Computed values

An O atom (bonded to 2 Ga and 1 Zn; 3.77 Å from the defect) at an O vacancy holding one H (charge +1; as H on metal; the missing O was bonded to 2 In and 1 Zn; nearest metals In at 2.1 Å, Zn at 2.5 Å, In at 2.6 Å, Zn at 2.9 Å and Zn at 3.7 Å) in low-density amorphous InGaZnO₄ (4.75 g/cm³) was studied in r²SCAN (remark: such values missed their lab check; a learned potential made the glass), where its ¹⁷O quadrupole coupling C_Q (eQV_zz/h) equals 4.55 MHz and its quadrupolar asymmetry equals 0.75.